DFT results

a RuNiSi(100) slab (No. 62) (8.2 Å thick layer) was studied in v2-sregTM, where its density of states within about 0.2 eV of the Fermi energy equals 1.032 states/eV per atom.